DFT results

crystal  case  method  remark  result
monoclinic hafnium oxide  B in an interstitial position, total spin moment of 0 μB in the -1 charge state and 1 μB in the -2 charge state  HSE06  one charge is never the lowest (negative U)  (−1/−2) CTL above the VBM 5.10 eV; (−1/−2) CTL below the CBM 0.62 eV
bare a-InGaZnO4  surface Zn atom (bonded to 3 O, and to N of the adsorbate; 1.6 Å below the adsorbate-free surface's top heavy atom) beside intact adsorbed Sn(NMe2)4, surface coverage 0.86 nm⁻²  PBEsol ΔSCF on r²SCAN+rVV10 geometries  its lab check passed, but had no case like this; one small patch, and a learned potential made the glass  Zn 2p3/2 relative binding energy (substrate line set to zero) 0.29 eV
rearranged form of amorphous SiO2 with F  one impact of a neutral 5 eV H atom, target at 0 K, bombarded at normal incidence, line of incidence 0.56 Å from F (1.4 Å below the surface) and 0.92 Å from Si (2.3 Å below), depth zero at the highest host atom, negative on the vacuum side  r²SCAN molecular dynamics  one trajectory, not a mean; a learned potential made the glass  substrate kinetic energy E_k at 13 fs 0.59 eV; substrate kinetic energy E_k at 15.3 fs 0.54 eV; substrate kinetic energy E_k at 22 fs 0.39 eV; substrate kinetic energy E_k at 29.2 fs 0.55 eV; substrate kinetic energy E_k at 37.5 fs 0.45 eV; substrate kinetic energy E_k at 46.2 fs 0.87 eV
loss of one H atom from adsorbed HCO to the Ru(10-11) surface, leaving CO* and H*  -  optB88-vdW//rev-vdW-DF2  not checked against measurements  energy of reaction with all species adsorbed separately -0.60 eV
single Zn atom on freestanding monolayer 1H-MoSe2 with one Mo and three adjacent Se atoms removed from the upper face  -  rev-vdW-DF2 on r²SCAN+rVV10 geometries  the same calculation in r2SCAN+rVV10 missed its lab check  adsorption energy at the most stable site, relative to the isolated atom (positive = bound) 1.33 eV; ΔE_TS for atom permeation, referenced to the gas-phase atom -1.12 eV; ΔE_min (ref. adatom on pristine sheet) -1.18 eV; ΔE_TS for passing through the sheet (ref. adatom on pristine sheet) -0.97 eV
MoCp adsorbed on Mo(111)  -  rev-vdW-DF2  -  shortest Mo-Mo bond length at the adsorbate/surface interface 2.57 Å; max. Mo-C bond length (adsorbate) 2.37 Å; internal C-C bond length of the adsorbate 1.43 Å
Ti–N bond breaking by H2PO4⁻(aq) in the Ti(OH)3-NHTi(OH)3 cluster model of an oxidized Ti nitride surface  1 M etchant, 3 more waters treated explicitly, bond from the metal to the incoming group forms first  r²SCAN-D4/SMD//B3LYP-D4  this method missed its lab check; the metal has fewer neighbors than in many solids, so may react far more easily than its film; the metal may hold too few waters; ωB97M-V's barriers on metals are below measured ones; forms with a further bridge, which can be much lower, were left out  activation free energy at 25 °C (largest rise from the reactants or any earlier minimum) 22.1 kJ mol⁻¹; log₁₀(k_TST/s⁻¹) per bond (25 °C, [etchant] = 1 M) 8.9
alpha-alumina  Al-site P, charge -2, atom: P with 3 O at 1.93 to 1.94 Å and 1 Al at 2.51 Å, part of the defect  r2SCAN  -  net Bader charge on P in the ground state 0.58 e
bare Ru(0001) versus methylated amorphous SiO2 (a model of SiOCH), with 2.8 Si-CH3 and 1.4 OH per nm²  initial uptake of tricarbonyl(trimethylenemethane)ruthenium after the inhibitor 1-hexyne (100 Pa; a layer with a one-molecule gap in each cell wherever it stays), p_precursor = 10 Pa  transition-state theory on optB88-vdW//r²SCAN+rVV10 (no better than guessing on published processes)  r2SCAN+rVV10 missed its lab check on sticking probabilities; first steps on ideal surfaces, not a film's selectivity; one patch of a glass that a learned potential made; the slab may have a lower form; this approach missed its lab check on selectivity; uptake on Ru(0001) is rough; uptake on SiOCH may be too low  log10 of the uptake rate ratio of Ru(0001) to SiOCH at 150 °C -23.6
a 3-layer stack of GaS in AbbA CaaC AccA stacking  sites lettered from the bottom, anions in capitals  r²SCAN+rVV10  not checked against measurements  contribution of layer 2 from the bottom to the conduction band minimum 54 %; contribution of layer 3 from the bottom to the conduction band minimum 29 %
amorphous InGaZnO_x (In/Ga/Zn molar ratio 1/3/6)  O atom (bonded to 2 In, 1 Ga and 1 Zn; 3.03 Å from the defect) at an O vacancy holding one H (charge +1; as H on metal; the missing O was bonded to 1 In, 2 Ga and 1 Zn; nearest metals Ga at 1.8 Å, Zn at 1.9 Å, In at 2.6 Å, Ga at 2.9 Å and Ga at 3.3 Å)  r2SCAN  not checked against measurements; a learned potential made the glass; includes a lasting rearrangement of the glass; without the cell's charged background, about 0.2 eV higher per unit of positive charge; with the core hole its sign may differ  initial-state O 1s core-level binding energy shift relative to the O average in the defect-free film 0.35 eV; initial-state O 1s core-level binding energy shift relative to the same atom in the defect-free structure -0.32 eV